Computed values

When polar orthorhombic (Pca21) Hf0.5Zr0.5O2 with Al on 6.25% of the cation sites and P on 6.25% of the cation sites (stress-free, one quasi-random Hf14Zr14Al2P2O64 cell, single domain, axis 1 the long one and 3 along the polarization as counted from fluorite) is calculated with DFT (r2SCAN) (remark: not checked against measurements; uncertain, as one strain is very soft), the piezoelectric constant d31 is -10.5 pm/V, the piezoelectric constant d32 is -4.1 pm/V, the piezoelectric constant d15 is -10.9 pm/V and the piezoelectric constant d24 is 5.4 pm/V.